Within r²SCAN, a carbon–vacancy defect pair (CSi–VSi) in 4H-SiC (No. 186) (on the hexagonal site of Si and the quasi-cubic site of Si, net spin 2 μB at charge -2 and 1 μB at charge -3) (remark: the spin is unsure; such values missed their lab check) is found to have an emission bandwidth at 0 K for hole capture by a center of charge -3 of 0.33 eV.